Crystal  Symmetry  Method  Remark  Excess enthalpy over a mechanical mixture of Immm Pt8Au and Immm Cu8Au [meV per atom]
CuPt7Au  Imm2, orthorhombic  BEEF-vdW  doubtful: it includes the strain energy of another functional's geometry  -35.93
Cu4Pt4Au  Imm2, orthorhombic  BEEF-vdW  doubtful: it includes the strain energy of another functional's geometry  -100.2